Simulation summary

IrTiSr (P4/nmm) was studied in PBEsol+DMFT, where its calculated band gap equals 0.00 eV. cubic BN ([110]–[001] shear strain: +1.5%) was studied in sX-LDA, where its calculated band gap equals 5.49 eV. Experiment gives unstrained BN (cubic, F-43m) a band gap of 6.4 eV. HfGaInZnN4 (Pm) was studied in PBEsol, where its calculated band gap equals 0.44 eV. MgTe (R-3m) (+2% axial strain in the [11-20] direction) was studied in HSE06+D3, where its calculated band gap equals 2.73 eV. In experiments on unstrained MgTe (phase not stated), the band gap is 3.49 eV. Within HSE06, PdBaSiGe2 (I4mm) (+3% biaxial (100) strain at constant perpendicular cell length) is found to have a calculated band gap of 0.00 eV. Within HSE06, MgSr5S6 (C2/m) (-1.2% axial strain in the [010] direction) is found to have a calculated band gap of 3.48 eV. Within r2SCAN-L, LuCdNO (Pmma) is found to have a calculated band gap of 0.63 eV. Within HSE06, ordered Hf0.5Zr1.5Pt (P4mm) is found to have a calculated band gap of 0.00 eV.